Computed values

Formula, Symmetry, Case, Method, D(E) averaged from about 0.4 eV below to about 0.4 eV above EF [states/eV per atom]
Ca₈PtIn₂, C2/m, -, OFR2, 0.728
PdCu₅Zn₆, Cmmm, "neutral Cᵢ, 36 atoms per supercell", DFT-LDA, 0.275